With r2SCAN shifted to the HSE06 gap, we obtain for orthorhombic calcium sodium phosphate (space group Cmcm) a refractive index at 589 nm (along a) of 1.60, a refractive index at 589 nm (along b) of 1.62 and a refractive index at 589 nm (along c) of 1.61.
With r2SCAN+rVV10, we obtain for monoclinic C<sub>10</sub>H<sub>6</sub>N<sub>2</sub>O<sub>6</sub>Re<sub>2</sub> (space group P2<sub>1</sub>/m) a distance to the next valence band of 0.00 eV.
With HSE06, we obtain for Rb2Pt2RhS4 (space group Fmmm) a sizes of the largest moments within atomic spheres (Rh) of 0.68 μB.
Calculations on WAl2 (space group P6422) with r2SCAN yield a formation energy of -0.02 eV/atom.
With r2SCAN, we obtain for orthorhombic Co<sub>3</sub>Pd<sub>3</sub>Pt<sub>2</sub> (space group Cmmm) a states at the Fermi level per eV per atom of its element (Co 3d) of 0.64, a states at the Fermi level per eV per atom of its element (Pd 4d) of 0.37 and a states at the Fermi level per eV per atom of its element (Pt 5d) of 0.44.
With r2SCAN, we obtain for orthorhombic La<sub>4</sub>ZnGaN (space group Cmcm) a states at the Fermi level per eV per atom of its element (La 5d) of 0.22, a states at the Fermi level per eV per atom of its element (La 4f) of 0.038, a states at the Fermi level per eV per atom of its element (Zn 3d) of 0.003, a states at the Fermi level per eV per atom of its element (Ga 4s) of 0.011, a states at the Fermi level per eV per atom of its element (Ga 4p) of 0.40 and a states at the Fermi level per eV per atom of its element (N 2p) of 0.013.
With r2SCAN+rVV10, we obtain for CaMgBi2 (space group I4/mmm) a reflectance (450 nm) of 49 %, a reflectance (550 nm) of 39 %, a reflectance (633 nm) of 29 % and a reflectance (650 nm) of 28 %.
Calculations on monoclinic Cs<sub>2</sub>LaNp<sub>3</sub>O<sub>12</sub> (space group C2/m) with r2SCAN+U yield a largest spin moment within a sphere of 0.96 μB, a mean spin splitting in the top 1 eV of filled states of 0.016 eV, a mean spin splitting in the bottom 1 eV of empty states of 0.019 eV and a best other order less best altermagnet of -0.1 meV per magnetic atom.
With r2SCAN+U+rVV10, we obtain for tetragonal AgFeBr<sub>4</sub> (space group P-42c) a quadrupole coupling size (Br) of 141 MHz and a highest NQR line (Br) of 80.1 MHz.
With r2SCAN+rVV10, we obtain for monoclinic BaCdP (space group C2/m) a nearest neighbours (Cd–P) of 2.71 Å and a nearest neighbours (Ba–P) of 3.23 Å.
Calculations on Y3Si2 (space group P4/mbm) with r2SCAN yield a bulk modulus of 79 GPa.
Calculations on LaScPd5Si2 (space group P4/mmm) with r2SCAN yield a plasma frequency of 3.14 eV, a rms Fermi velocity of 4.43 ×10⁵ m/s, a resistivity times mean free path of 24.1 ×10⁻¹⁶ Ω m², a lowest plasma frequency of 3.13 eV, a highest plasma frequency of 3.17 eV and a resistivity times mean free path along best axis of 23.0 ×10⁻¹⁶ Ω m².